Calculated properties

- hexagonal Y3Li [P6_3/mmc]: PET-OMat-S (machine-learned potential) (remark: doubtful: the cell and its end members may not have kept one structure) enthalpy of mixing ΔH_mix with respect to pure P63/mmc lithium and P63/mmc yttrium 176.3 meV per atom